Calculated properties

gallium arsenide, lithium in an interstitial position (Li_i), charge +1, Td symmetry, local vibrational mode: the only one, 3-fold degenerate by RPBE at r2SCAN's lattice => ω_harm (64-site cell, 1 k-point) 389 cm^-1
Me-amd* on Al-terminated NiAl(100), 1.49 nm² cell, Me-amd: N,N'-dimethylacetamidinate by optB88-vdW//rev-vdW-DF2 (remark: not checked against measurements; a forced packing, past saturation) => adlayer energy of formation normalized per adsorbate, 4.7 adsorbates per nm², reference gases CH4, NH3 and H2 3.16 eV
(10-10) face of AlN, otherwise bare, reaction B(C2H5)3(g) + NH2* → NH(B(C2H5)2)* + C2H6(g) (exchange with a surface group; the two bonds swap partners) at a surface Al atom, H adsorbed on a neighboring N atom, simulation cell of 1.23 nm² by HSE06-D3(BJ)//r2SCAN+rVV10 (remark: not checked against measurements) => reactant adsorption energy (negative if bound) -2.10 eV, E(separated products) − E(separated reactants) -1.98 eV, ΔE (separated reactants → adsorbed products, before desorption) -2.54 eV, gaseous product desorption energy 0.56 eV
the gas-phase protolysis AlH(C2H5)2 + H2 → AlH2(C2H5) + C2H6 by transition-state theory with Eckart tunneling on ωB97M-V//ωB97X-D3(BJ) (remark: this method missed its lab check on rates) => log10 of the high-pressure-limit rate constant (cm³ molecule⁻¹ s⁻¹) at 100 °C -26.7, log10 of the high-pressure-limit rate constant (cm³ molecule⁻¹ s⁻¹) at 200 °C -23.8, log10 of the high-pressure-limit rate constant (cm³ molecule⁻¹ s⁻¹) at 300 °C -21.8, log10 of the high-pressure-limit rate constant (cm³ molecule⁻¹ s⁻¹) at 400 °C -20.4